Simulation summary

| compound | system | theory | remark | lg(k/s⁻¹) at 200 °C | lg(k/s⁻¹) at 300 °C | lg(k/s⁻¹) at 400 °C |
|---|---|---|---|---|---|---|
| outward O diffusion at PtSi(011) (Si-terminated) | axis convention b < a < c, θ(O) = 1.3 nm⁻², hop from the preferred site 0–2.37 Å deep to the preferred adsorption site | BEEF-vdW + harmonic transition-state theory on rescaled rev-vdW-DF2 geometries and vibrations | not checked against measurements; metastable, as a structure with a displaced host atom lies lower; the saddle leads to a state with a displaced host atom | 1.5 | 3.5 | 4.9 |